r²SCAN shifted to the HSE06 gap run on orthorhombic As2O5 finished: direct optical absorption onset E_onset at 1 μm⁻¹ = 4.63 eV, calculated absorption edge offset above E_g = 0.86 eV, direct optical absorption onset E_onset at 10 μm⁻¹ = 5.55 eV, optical absorption coefficient for vertical transitions at a wavelength of 589 nm = 0.00 per μm, ideal solar cell efficiency for a 0.5 μm thick absorber with direct absorption only = 0.0 %
r²SCAN+rVV10 shifted to the HSE06 gap run on CH2ClHgN5 (space group No. 14) finished: direct optical absorption onset E_onset at 1 μm⁻¹ = 4.54 eV, calculated absorption edge offset above E_g = 0.58 eV, direct optical absorption onset E_onset at 10 μm⁻¹ = 5.09 eV, optical absorption coefficient for vertical transitions at a wavelength of 589 nm = 0.00 per μm, ideal solar cell efficiency for a 0.5 μm thick absorber with direct absorption only = 0.0 %
r²SCAN shifted to the HSE06 gap run on F10 Mg3 Sr2 (space group No. 12) finished: direct optical absorption onset E_onset at 1 μm⁻¹ = 9.43 eV, calculated absorption edge offset above E_g = 0.23 eV, direct optical absorption onset E_onset at 10 μm⁻¹ = 10.19 eV, optical absorption coefficient for vertical transitions at a wavelength of 589 nm = 0.00 per μm, ideal solar cell efficiency for a 0.5 μm thick absorber with direct absorption only = 0.0 %
r²SCAN+rVV10 shifted to the HSE06 gap run on C13H21ClO4 (space group No. 2) finished: direct optical absorption onset E_onset at 1 μm⁻¹ = 5.65 eV, calculated absorption edge offset above E_g = 0.13 eV, direct optical absorption onset E_onset at 10 μm⁻¹ = 6.37 eV, optical absorption coefficient for vertical transitions at a wavelength of 589 nm = 0.00 per μm, ideal solar cell efficiency for a 0.5 μm thick absorber with direct absorption only = 0.0 %
r²SCAN+U shifted to the HSE06 gap run on Br1 Co1 O2 Sr1 (space group No. 63) finished: direct optical absorption onset E_onset at 1 μm⁻¹ = 3.53 eV, calculated absorption edge offset above E_g = 0.00 eV, direct optical absorption onset E_onset at 10 μm⁻¹ = 4.79 eV, optical absorption coefficient for vertical transitions at a wavelength of 589 nm = 0.00 per μm, ideal solar cell efficiency for a 0.5 μm thick absorber with direct absorption only = 1.1 %
r²SCAN+rVV10 shifted to the HSE06 gap run on YOBr (space group R-3m) finished: direct optical absorption onset E_onset at 1 μm⁻¹ = 5.54 eV, calculated absorption edge offset above E_g = 0.63 eV, direct optical absorption onset E_onset at 10 μm⁻¹ = 6.10 eV, optical absorption coefficient for vertical transitions at a wavelength of 589 nm = 0.00 per μm, ideal solar cell efficiency for a 0.5 μm thick absorber with direct absorption only = 0.0 %
r²SCAN+U shifted to the HSE06 gap run on SrCrCmZrO6 (space group No. 160) finished: direct optical absorption onset E_onset at 1 μm⁻¹ = 4.87 eV, calculated absorption edge offset above E_g = 0.38 eV, direct optical absorption onset E_onset at 10 μm⁻¹ = 6.01 eV, optical absorption coefficient for vertical transitions at a wavelength of 589 nm = 0.00 per μm, ideal solar cell efficiency for a 0.5 μm thick absorber with direct absorption only = 0.0 %
r²SCAN shifted to the HSE06 gap run on K3 O4 Pu1 (space group No. 65) finished: direct optical absorption onset E_onset at 1 μm⁻¹ = 3.46 eV, calculated absorption edge offset above E_g = 0.34 eV, direct optical absorption onset E_onset at 10 μm⁻¹ = 4.75 eV, optical absorption coefficient for vertical transitions at a wavelength of 589 nm = 0.00 per μm, ideal solar cell efficiency for a 0.5 μm thick absorber with direct absorption only = 0.4 %
r²SCAN+rVV10 shifted to the HSE06 gap run on Cs1 Er1 I6 Li2 (space group No. 148) (remark: 4f levels left out) finished: direct optical absorption onset E_onset at 1 μm⁻¹ = 4.64 eV, calculated absorption edge offset above E_g = 0.24 eV, direct optical absorption onset E_onset at 10 μm⁻¹ = 4.75 eV, optical absorption coefficient for vertical transitions at a wavelength of 589 nm = 0.00 per μm, ideal solar cell efficiency for a 0.5 μm thick absorber with direct absorption only = 0.0 %
r²SCAN shifted to the HSE06 gap run on EuYAl6(BO3)8 (space group C2) finished: direct optical absorption onset E_onset at 1 μm⁻¹ = 2.95 eV, calculated absorption edge offset above E_g = 0.02 eV, direct optical absorption onset E_onset at 10 μm⁻¹ = 2.97 eV, optical absorption coefficient for vertical transitions at a wavelength of 589 nm = 0.00 per μm, ideal solar cell efficiency for a 0.5 μm thick absorber with direct absorption only = 4.9 %
r²SCAN shifted to the HSE06 gap run on Cs3NaHg2H8 (space group P-3m1) finished: direct optical absorption onset E_onset at 1 μm⁻¹ = 4.19 eV, calculated absorption edge offset above E_g = 0.23 eV, direct optical absorption onset E_onset at 10 μm⁻¹ = 4.60 eV, optical absorption coefficient for vertical transitions at a wavelength of 589 nm = 0.00 per μm, ideal solar cell efficiency for a 0.5 μm thick absorber with direct absorption only = 0.0 %
r²SCAN+U shifted to the HSE06 gap run on BaCrF5 (space group P212121) finished: direct optical absorption onset E_onset at 1 μm⁻¹ = 6.80 eV, calculated absorption edge offset above E_g = 0.96 eV, direct optical absorption onset E_onset at 10 μm⁻¹ = 8.29 eV, optical absorption coefficient for vertical transitions at a wavelength of 589 nm = 0.00 per μm, ideal solar cell efficiency for a 0.5 μm thick absorber with direct absorption only = 0.0 %
r²SCAN+rVV10 shifted to the HSE06 gap run on Tl3ZnCl5 (space group I4/mcm) finished: direct optical absorption onset E_onset at 1 μm⁻¹ = 4.12 eV, calculated absorption edge offset above E_g = 0.06 eV, direct optical absorption onset E_onset at 10 μm⁻¹ = 4.67 eV, optical absorption coefficient for vertical transitions at a wavelength of 589 nm = 0.00 per μm, ideal solar cell efficiency for a 0.5 μm thick absorber with direct absorption only = 0.0 %
r²SCAN+rVV10 shifted to the HSE06 gap run on LiMgBr3 (space group C2/m) finished: direct optical absorption onset E_onset at 1 μm⁻¹ = 5.62 eV, calculated absorption edge offset above E_g = 0.05 eV, direct optical absorption onset E_onset at 10 μm⁻¹ = 6.44 eV, optical absorption coefficient for vertical transitions at a wavelength of 589 nm = 0.00 per μm, ideal solar cell efficiency for a 0.5 μm thick absorber with direct absorption only = 0.0 %
r²SCAN shifted to the HSE06 gap run on C4 Ca1 O4 (space group No. 141) finished: direct optical absorption onset E_onset at 1 μm⁻¹ = 5.50 eV, calculated absorption edge offset above E_g = 0.06 eV, direct optical absorption onset E_onset at 10 μm⁻¹ = 5.51 eV, optical absorption coefficient for vertical transitions at a wavelength of 589 nm = 0.00 per μm, ideal solar cell efficiency for a 0.5 μm thick absorber with direct absorption only = 0.0 %
r²SCAN shifted to the HSE06 gap run on Cs2 Np1 O10 S2 (space group No. 14) finished: direct optical absorption onset E_onset at 1 μm⁻¹ = 4.04 eV, calculated absorption edge offset above E_g = 0.60 eV, direct optical absorption onset E_onset at 10 μm⁻¹ = 4.26 eV, optical absorption coefficient for vertical transitions at a wavelength of 589 nm = 0.00 per μm, ideal solar cell efficiency for a 0.5 μm thick absorber with direct absorption only = 0.5 %
r²SCAN+U shifted to the HSE06 gap run on NaFeP2O7-II finished: direct optical absorption onset E_onset at 1 μm⁻¹ = 4.12 eV, calculated absorption edge offset above E_g = 0.02 eV, direct optical absorption onset E_onset at 10 μm⁻¹ = 4.25 eV, optical absorption coefficient for vertical transitions at a wavelength of 589 nm = 0.00 per μm, ideal solar cell efficiency for a 0.5 μm thick absorber with direct absorption only = 0.0 %
r²SCAN shifted to the HSE06 gap run on ZnZrO3 (space group R-3c) finished: direct optical absorption onset E_onset at 1 μm⁻¹ = 5.42 eV, calculated absorption edge offset above E_g = 0.06 eV, direct optical absorption onset E_onset at 10 μm⁻¹ = 6.04 eV, optical absorption coefficient for vertical transitions at a wavelength of 589 nm = 0.00 per μm, ideal solar cell efficiency for a 0.5 μm thick absorber with direct absorption only = 0.0 %
r²SCAN+rVV10 shifted to the HSE06 gap run on Cm2SeCl4 (space group No. 15) finished: direct optical absorption onset E_onset at 1 μm⁻¹ = 4.27 eV, calculated absorption edge offset above E_g = 0.10 eV, direct optical absorption onset E_onset at 10 μm⁻¹ = 4.41 eV, optical absorption coefficient for vertical transitions at a wavelength of 589 nm = 0.00 per μm, ideal solar cell efficiency for a 0.5 μm thick absorber with direct absorption only = 0.0 %
r²SCAN+rVV10 shifted to the HSE06 gap run on Br6 K1 Nd1 Tl2 (space group No. 146) (remark: 4f levels left out) finished: direct optical absorption onset E_onset at 1 μm⁻¹ = 4.86 eV, calculated absorption edge offset above E_g = 0.15 eV, direct optical absorption onset E_onset at 10 μm⁻¹ = 4.90 eV, optical absorption coefficient for vertical transitions at a wavelength of 589 nm = 0.00 per μm, ideal solar cell efficiency for a 0.5 μm thick absorber with direct absorption only = 0.0 %
r²SCAN+U shifted to the HSE06 gap run on ScVF7 (space group Cmcm) finished: direct optical absorption onset E_onset at 1 μm⁻¹ = 5.58 eV, calculated absorption edge offset above E_g = 1.92 eV, direct optical absorption onset E_onset at 10 μm⁻¹ = 5.64 eV, optical absorption coefficient for vertical transitions at a wavelength of 589 nm = 0.00 per μm, ideal solar cell efficiency for a 0.5 μm thick absorber with direct absorption only = 0.1 %
r²SCAN shifted to the HSE06 gap run on B2 F8 Pb1 (space group No. 12) finished: direct optical absorption onset E_onset at 1 μm⁻¹ = 8.01 eV, calculated absorption edge offset above E_g = 0.47 eV, direct optical absorption onset E_onset at 10 μm⁻¹ = 8.45 eV, optical absorption coefficient for vertical transitions at a wavelength of 589 nm = 0.00 per μm, ideal solar cell efficiency for a 0.5 μm thick absorber with direct absorption only = 0.0 %
r²SCAN+U+rVV10 shifted to the HSE06 gap run on Ag2 Cl4 Co1 (space group No. 121) finished: direct optical absorption onset E_onset at 1 μm⁻¹ = 3.76 eV, calculated absorption edge offset above E_g = 0.16 eV, direct optical absorption onset E_onset at 10 μm⁻¹ = 4.80 eV, optical absorption coefficient for vertical transitions at a wavelength of 589 nm = 0.00 per μm, ideal solar cell efficiency for a 0.5 μm thick absorber with direct absorption only = 0.4 %
r²SCAN shifted to the HSE06 gap run on monoclinic RbTaO3 finished: direct optical absorption onset E_onset at 1 μm⁻¹ = 5.33 eV, calculated absorption edge offset above E_g = 0.17 eV, direct optical absorption onset E_onset at 10 μm⁻¹ = 5.52 eV, optical absorption coefficient for vertical transitions at a wavelength of 589 nm = 0.00 per μm, ideal solar cell efficiency for a 0.5 μm thick absorber with direct absorption only = 0.0 %
r²SCAN+rVV10 shifted to the HSE06 gap run on C8H10F3N3O3 (space group No. 2) finished: direct optical absorption onset E_onset at 1 μm⁻¹ = 4.47 eV, calculated absorption edge offset above E_g = 0.01 eV, direct optical absorption onset E_onset at 10 μm⁻¹ = 4.75 eV, optical absorption coefficient for vertical transitions at a wavelength of 589 nm = 0.00 per μm, ideal solar cell efficiency for a 0.5 μm thick absorber with direct absorption only = 0.0 %
r²SCAN shifted to the HSE06 gap run on O2 Si1 (space group No. 8) finished: direct optical absorption onset E_onset at 1 μm⁻¹ = 9.11 eV, calculated absorption edge offset above E_g = 1.70 eV, direct optical absorption onset E_onset at 10 μm⁻¹ = 9.43 eV, optical absorption coefficient for vertical transitions at a wavelength of 589 nm = 0.00 per μm, ideal solar cell efficiency for a 0.5 μm thick absorber with direct absorption only = 0.0 %
r²SCAN+rVV10 shifted to the HSE06 gap run on LaHP2O7·3H2O (space group No. 41) finished: direct optical absorption onset E_onset at 1 μm⁻¹ = 7.25 eV, calculated absorption edge offset above E_g = 0.09 eV, direct optical absorption onset E_onset at 10 μm⁻¹ = 7.68 eV, optical absorption coefficient for vertical transitions at a wavelength of 589 nm = 0.00 per μm, ideal solar cell efficiency for a 0.5 μm thick absorber with direct absorption only = 0.0 %
r²SCAN shifted to the HSE06 gap run on F6 Na1 Pb1 Rb1 (space group No. 149) finished: direct optical absorption onset E_onset at 1 μm⁻¹ = 6.06 eV, calculated absorption edge offset above E_g = 0.22 eV, direct optical absorption onset E_onset at 10 μm⁻¹ = 6.29 eV, optical absorption coefficient for vertical transitions at a wavelength of 589 nm = 0.00 per μm, ideal solar cell efficiency for a 0.5 μm thick absorber with direct absorption only = 0.0 %
r²SCAN shifted to the HSE06 gap run on C1 N2 Nd2 S2 (space group No. 12) (remark: 4f levels left out) finished: direct optical absorption onset E_onset at 1 μm⁻¹ = 3.94 eV, calculated absorption edge offset above E_g = 0.18 eV, direct optical absorption onset E_onset at 10 μm⁻¹ = 4.12 eV, optical absorption coefficient for vertical transitions at a wavelength of 589 nm = 0.00 per μm, ideal solar cell efficiency for a 0.5 μm thick absorber with direct absorption only = 0.1 %
r²SCAN shifted to the HSE06 gap run on K3 O8 P2 Tm1 (space group No. 11) (remark: 4f levels left out) finished: direct optical absorption onset E_onset at 1 μm⁻¹ = 7.70 eV, calculated absorption edge offset above E_g = 0.61 eV, direct optical absorption onset E_onset at 10 μm⁻¹ = 8.14 eV, optical absorption coefficient for vertical transitions at a wavelength of 589 nm = 0.00 per μm, ideal solar cell efficiency for a 0.5 μm thick absorber with direct absorption only = 0.0 %
r²SCAN+U shifted to the HSE06 gap run on dittmarite-type KMnPO4·H2O finished: direct optical absorption onset E_onset at 1 μm⁻¹ = 6.21 eV, calculated absorption edge offset above E_g = 1.11 eV, direct optical absorption onset E_onset at 10 μm⁻¹ = 7.47 eV, optical absorption coefficient for vertical transitions at a wavelength of 589 nm = 0.00 per μm, ideal solar cell efficiency for a 0.5 μm thick absorber with direct absorption only = 0.0 %
r²SCAN shifted to the HSE06 gap run on B1 Ba1 Bi1 F10 (space group No. 62) finished: direct optical absorption onset E_onset at 1 μm⁻¹ = 5.15 eV, calculated absorption edge offset above E_g = 0.24 eV, direct optical absorption onset E_onset at 10 μm⁻¹ = 5.87 eV, optical absorption coefficient for vertical transitions at a wavelength of 589 nm = 0.00 per μm, ideal solar cell efficiency for a 0.5 μm thick absorber with direct absorption only = 0.0 %